{"compound": "ZnYPO", "space_group": "R-3m", "system": "[1-100], [11-20] shear strain component = +6.75%", "method": "HSE06 hybrid DFT", "mean nearest-neighbour (NN) spacing [Å]": 2.294, "d_min(P–first shell) [Å]": 2.353, "maximum first-shell bond length around phosphorus [Å]": 2.559}
{"compound": "Si3C", "space_group": "C2/m", "system": "+0.75% biaxial strain in the (001) plane", "method": "GGA-PBEsol", "lattice constant a [Å]": 12.83, "lattice constant b [Å]": 3.356, "unit cell dimension c [Å]": 6.055, "ρ [g/cm3]": 2.722, "mean nearest-neighbour (NN) spacing [Å]": 1.967, "d_min(Si–first shell) [Å]": 1.989}